Computed values

Ca2VTaO6 in P4/mmm, no. 123 by DFT-LDA => density of states within about 0.4 eV of the Fermi level 0.274 states/eV per atom, spin polarisation near the Fermi level 46.21 %, largest spin moment on one atom 1.374 μB
RuIr in R-3m, no. 166, (11-20)-oriented surface, film thickness 8.1 Å by r2SCAN meta-GGA => surface energy 3.17 J/m2